Computed values

Task: estimate the r2SCAN meta-GGA result for orthorhombic Zr$_4$CN (Cmmm) (-1% biaxial strain in the (010) plane).
Answer: a 7.624 Å, unit-cell edge length b 7.774 Å, c-axis length 3.323 Å, ρ 6.593 g/cm^3, ⟨d$_{NN}$⟩ 2.276 Å and shortest Zr–neighbor distance in the first coordination shell 2.263 Å

Q: What does DFT (PBEsol) give for trigonal AlB$_2$P$_3$ (P3m1) (-1.5% uniaxial strain along [0001])?
A: The lowest optical phonon frequency at Γ (imaginary shown as negative) is 104.4 cm^-1, the average κ$_L$ at room temperature is 73.58 W/mK, the phonon thermal conductivity perpendicular to the c-axis at room temperature is 85.62 W/mK, the c-axis lattice thermal conductivity at room temperature is 49.50 W/mK and the directionally averaged lattice thermal conductivity at room temperature without isotope scattering is 75.52 W/mK.

Q: What does MACE-MPA-0 (machine-learned potential) give for TiNb2CN2 (I4/mmm)?
A: The ΔH$_f$ is -1.02 eV per atom.

Q: What does DFT (PBEsol) give for hexagonal HfPtZn (P$\bar{6}$2m)?
A: The bulk modulus K is 170 GPa.

Q: What does r2SCAN meta-GGA give for monoclinic MnCoP$_4$ (P2/m) (on the lattice of MnRuP4)?
A: The ⟨d$_{NN}$⟩ is 2.295 Å and the average of the 6 shortest interatomic distances from the Co site is 2.326 Å.

Task: estimate the LDA (VWN) result for δ-AuSn (P6$_3$/mmc).
Answer: mean density of states in a window of roughly ±0.4 eV centred on E$_F$ 0.342 states/eV per atom

Q: What does DFT (PBEsol) give for trigonal Cd$_4$Hg$_2$STe$_5$ (P3m1)?
A: The isotropic shear modulus μ (Hill approximation) is 13.61 GPa, the E$_{VRH}$ is 36.92 GPa, the elastic stiffness coefficient c$_{11}$ is 64.64 GPa, the elastic stiffness coefficient c$_{12}$ is 33.37 GPa, the elastic stiffness coefficient c$_{13}$ is 29.65 GPa and the elastic stiffness coefficient c$_{33}$ is 71.20 GPa.

Task: estimate the r2SCAN meta-GGA result for Ir4NiSi2 (R-3m) (+3% biaxial strain in the (0001) plane).
Answer: calculated energy gap 0.00 eV

Q: What does HSE06 hybrid DFT give for cubic Zr$_2$RuPd (Fm$\bar{3}$m)?
A: The bulk modulus K is 171 GPa.

Task: estimate the r2SCAN meta-GGA result for Ta2SiC (P63/mmc).
Answer: ΔH$_f$ -0.59 eV per atom

Q: What does r2SCAN meta-GGA give for hexagonal Sr$_2$ZnCuAs$_2$ (P$\bar{6}$m2)?
A: The ρ is 5.418 g/cm^3, the ⟨d$_{NN}$⟩ is 2.700 Å, the a is 4.214 Å, the c-axis length is 9.050 Å and the average of the 3 shortest interatomic distances from the Zn site is 2.433 Å.

Q: What does DFT (PBEsol) give for Cu3SbTe4 (P-43m)?
A: The cell volume per atom is 27.2 A^3/atom.